DFT results

Calculations on the gas-phase ion-pair dissociation e⁻ + AlCl2(OH) → AlCl(OH)⁺ + Cl⁻ + e⁻ with CCSD(T)//ωB97X-D3(BJ) (remark: not checked against measurements) yield an E$_{th}$ (thermochemical, 0 K) of 9.06 eV.